| Crystal | Method | Remark | Result |
|---|---|---|---|
| tetragonal bismuth oxyselenide (101) covered by cubic cesium tellurium bromide (111) | r²SCAN+rVV10 with HSE06 band edges | - | barrier height for holes going from Cs2TeBr6 to Bi2O2Se -1.38 eV |
| IrGe/germanium (001) Schottky contact | r2SCAN | - | interface energy E_int 0.91 J m⁻² |
| tetragonal zirconium trialuminide (001) on top of tetragonal copper cadmium tin sulfide (001) | r²SCAN+rVV10 | this method failed a lab check: work of separation | W_sep 1.61 J m⁻² |
| Ni2Ga3/InAlP2 (001) Schottky contact | r²SCAN with HSE06 band edges | this method failed its lab check | n-type Schottky barrier 0.98 eV; p-type Schottky barrier 1.25 eV |
| hexagonal vanadium diboride (10-12) on top of triclinic In4Sn3O12 (001) | r²SCAN+rVV10 | - | minimum distance across the interface d_min 1.81 angstrom; interface dipole Δ -1.05 eV |
| HfNi2Ga on ZnSe(110) | r2SCAN | - | interface energy E_int 0.48 J m⁻² |
| Pm-3m HfIr3(110) on Fd-3m MgAl2O4(110) | r²SCAN+rVV10 | this method failed a lab check: work of separation | W_sep 1.93 J m⁻² |
| Sr0.5Ba0.5HfO3/Y0.5Bi0.5Sc0.25Lu0.75O3, coherently strained to (001)-oriented Y0.5Bi0.5Sc0.25Lu0.75O3 | a dielectric-dependent hybrid + SOC | - | barrier height for holes going from Sr0.5Ba0.5HfO3 to Y0.5Bi0.5Sc0.25Lu0.75O3 -1.545 eV; theoretical band gap of Sr0.5Ba0.5HfO3 6.009 eV; theoretical band gap of Y0.5Bi0.5Sc0.25Lu0.75O3 4.147 eV |
| δ-Ni2Si (001) on top of orthorhombic distrontium silicide (100) | r²SCAN+rVV10 | this method failed a lab check: work of separation | W_sep 1.97 J m⁻² |
| zirconia–crystalline gold interface | r2SCAN | a learned potential made the glass | Φm,vac (separated metal slab) 5.264 eV; rigid work of separation 0.383 J m⁻² |
| chromium/gallium arsenide (001) Schottky contact | r2SCAN | - | interface energy E_int 1.63 J m⁻² |
| cubic Laves phase PrPt2 (110) on cubic YNiBi (110) | r²SCAN+rVV10 with HSE06 band edges | this method failed a lab check: a barrier's change between two metals on one substrate; 4f levels left out | n-type Schottky barrier 0.26 eV; p-type Schottky barrier -0.05 eV |
| Ima2 Ca2Ga2O5(010) on F-43m SiC(110) | r²SCAN+rVV10 | - | W_sep 3.34 J m⁻²; minimum distance across the interface d_min 1.64 angstrom; interface dipole Δ -0.81 eV |
| crystalline Zr3WN4 on amorphous Al2O3 with 2 O/nm² between them | r2SCAN | a learned potential made the glass; this method failed its lab check | eWF 3.726 eV |
| brownmillerite barium indate (100) on top of cubic silicon (100) | r²SCAN+rVV10 | - | W_sep 2.71 J m⁻²; minimum distance across the interface d_min 1.65 angstrom; interface dipole Δ -1.22 eV |
| silica–Fe3Os interface | r2SCAN | a learned potential made the glass | eWF 4.082 eV; Φm,vac (separated metal slab) 4.225 eV; rigid work of separation 1.238 J m⁻² |
| hexagonal vanadium aluminum carbide (0001) on top of cubic scandium trialuminide (111) | r²SCAN+rVV10 | - | W_sep 4.65 J m⁻²; minimum distance across the interface d_min 2.72 angstrom; work function difference (V2AlC minus ScAl3) 0.54 eV |
| amorphous Ge0.7Hf0.3O2 on GaN | r2SCAN | a learned potential made the glass | density of the dielectric 4.698 g cm⁻³; high-frequency dielectric constant of the insulator 2.821 |
| interface between AgMg (110) and dinickel silicide (210) (Co2Si type) | r²SCAN+rVV10 | - | W_sep 2.68 J m⁻²; Wad (capped at 2γ_metal) 2.18 J m⁻²; contact angle 0 deg; interfacial distance 2.01 angstrom |
| interface between tantalum (110) and indium oxide (01−12) (corundum structure) | r²SCAN+rVV10 with HSE06 band edges | the interface didn't stay intact | n-type Schottky barrier -1.04 eV |
| cubic iridium (100) on cubic HfPdSn (100) | r²SCAN+rVV10 with HSE06 band edges | this method failed a lab check: a barrier's change between two metals on one substrate | n-type Schottky barrier 0.46 eV; p-type Schottky barrier 0.13 eV |
| Pm-3m NiAl(110) on P42/mnm SnO2(100) | r²SCAN+rVV10 with HSE06 band edges | this method failed a lab check: a barrier's change between two metals on one substrate | n-type Schottky barrier -0.60 eV; p-type Schottky barrier 3.46 eV |
| TiOs on ZnO(0001) | r²SCAN with HSE06 band edges | this method failed its lab check | n-type Schottky barrier -0.68 eV; p-type Schottky barrier 3.18 eV |
| Mo on In2AsP(110) | r2SCAN | - | interface energy E_int 0.84 J m⁻² |
| cubic lead sulfide (100) on top of trirutile magnesium antimonate (100) | r²SCAN+rVV10 | - | W_sep 0.50 J m⁻²; minimum distance across the interface d_min 2.46 angstrom; interface dipole Δ -1.42 eV |
| R3c Ag3AsSe3(11-20) on P42/mnm GeO2(110) | r²SCAN+rVV10 | - | W_sep 0.55 J m⁻²; minimum distance across the interface d_min 2.21 angstrom; interface dipole Δ -0.90 eV |
| F-43m InSb(111)A on P63/mmc MoS2(0001) | r²SCAN+rVV10 | - | W_sep 0.33 J m⁻²; minimum distance across the interface d_min 3.20 angstrom |
| GaP0.0625As0.9375/Ga0.0625Al0.9375As, coherently strained to (001)-oriented GaAs | HSE06 + SOC | - | barrier height for electrons going from GaP0.0625As0.9375 to Ga0.0625Al0.9375As 0.087 eV; barrier height for holes going from GaP0.0625As0.9375 to Ga0.0625Al0.9375As 0.527 eV; theoretical band gap of GaP0.0625As0.9375 1.354 eV; theoretical band gap of Ga0.0625Al0.9375As 1.968 eV |
| Ti2Pd/c-BN (001) Schottky contact | r2SCAN | - | interface energy E_int 2.95 J m⁻² |
| β-Al0.5In0.25Ga1.25O3/β-Al0.25Ga1.75O3 on β-Al0.25Ga1.75O3(−201) | a dielectric-dependent hybrid + SOC | - | barrier height for electrons going from β-Al0.5In0.25Ga1.25O3 to β-Al0.25Ga1.75O3 -0.082 eV; theoretical band gap of β-Al0.5In0.25Ga1.25O3 5.229 eV; theoretical band gap of β-Al0.25Ga1.75O3 5.306 eV |
| Pbcn Mo2C(010) on Pnma NiGe(001) | r²SCAN+rVV10 | - | W_sep 3.35 J m⁻²; minimum distance across the interface d_min 1.96 angstrom; work function difference (Mo2C minus NiGe) -0.32 eV |
| Pca21 HfO2(100) on Fm-3m HfN(100) | r²SCAN+rVV10 | this method missed its lab check | out-of-plane electronic dielectric constant of the film 4.64 |